Calculated properties

* Nb4B2SnS in P-6m2: HSE06 (remark: without LO-TO splitting) highest-frequency Γ mode without LO–TO splitting 670 cm⁻¹